Calculated properties

Compound & Symmetry & Case & Functional & Remark & Result & expt. \\
\hline
Ag6Ge2O7 & P21 & +2% uniaxial strain along [001], other dimensions held & hybrid DFT (HSE06) & - & calculated VBM–CBM gap 1.19 eV & - \\
Cu$_{5}$Ni$_{6}$Co & Immm & - & DFT (r2SCAN) & - & DOS near E$_{F}$ (about ±0.4 eV) 0.926 states/eV per atom; spin polarization ratio near the Fermi energy -61.49 %; maximum site-projected spin moment 2.162 μ_B & - \\
SnGa$_{2}$ZnO$_{6}$ & R3 & - & AM05 & - & harmonic average of the effective mass of holes over crystal directions 2.015 mₑ & - \\
C$_{3}$Si & Pmma & +4.5% biaxial strain parallel to (001) & DFT (PBEsol) & - & volume per atom 8.5 Å^3/atom & - \\
Fe$_{2}$Nb$_{2}$Sc$_{2}$SiGe$_{3}$ & Cm & +0.75% biaxial strain parallel to (100) & r2SCAN+SOC & - & DOS near E$_{F}$ (about ±0.2 eV) 0.652 states/eV per atom & - \\
Au2CdSiSe2Te2 & Fmm2 & - & hybrid DFT (HSE06) & - & m$_{e}$* 0.05 mₑ & - \\
BiAlSr$_{2}$O$_{6}$ & I4/m & - & MS2 & doubtful: it includes the strain energy of another functional's geometry & enthalpy of formation -2.44 eV atom⁻¹ & - \\
NiPt$_{4}$Co$_{4}$ & I4/mmm & - & PBEsol+DMFT & - & long-time d-shell moment in the paramagnet (maximum over sites) 1.127 μ_B; max. instantaneous d moment 1.742 μ_B; mass enhancement factor 2.447 & - \\
cubic GaMn$_{3}$ & Fm$\bar{3}$m & +2% biaxial strain parallel to (111) & r2SCAN-L & - & total magnetic moment per atom 0.00 μB/atom & GaMn3 (cubic D0_3, Fm-3m): saturation moment per atom 0.133 μB (film, 300 K, on V-buffered MgO, possible atomic disorder) \\
BaSrSn4O6 & Amm2 & - & hybrid DFT (HSE06) & - & m$_{e}$* 0.23 mₑ & - \\
Nb$_{3}$HfN$_{4}$ & C2/m & - & DFT (PBEsol) & - & volume per atom 10.9 Å^3/atom & - \\
VRuCoNi & Pmmm & - & PBEsol+DMFT & - & long-time d-shell moment in the paramagnet (maximum over sites) 0.433 μ_B; max. instantaneous d moment 1.834 μ_B; mass enhancement factor 1.563 & - \\
InGa2Al2P5 & Imm2 & - & GFN1-xTB (tight binding) & - & energy relative to the I$\bar{4}$m2 ordering -24.60 meV atom⁻¹ & - \\
IrHfSi & P$\bar{6}$2m & - & MACE-MPA-0 (machine-learned potential) & - & shear modulus (VRH average) 104.0 GPa; VRH Young's modulus 271.0 GPa; c$_{11}$ 365.7 GPa; c$_{12}$ 153.1 GPa; c$_{13}$ 175.8 GPa; c$_{33}$ 326.7 GPa & - \\
W$_{4}$VSi$_{3}$ & I4/mcm & - & PET-OMAD-S (machine-learned potential) & - & enthalpy of formation -0.35 eV atom⁻¹ & - \\
Zn$_{2}$KCsP$_{2}$ & P$\bar{3}$m1 & - & PET-OMat-S (machine-learned potential) & - & c$_{44}$ 12.93 GPa; VRH Poisson's ratio 0.232; v$_{L}$ (polycrystal) 4.199 km/s; speed of sound (shear waves, polycrystal) 2.481 km/s; elastic Debye temperature θ$_{D}$ 272.5 K & - \\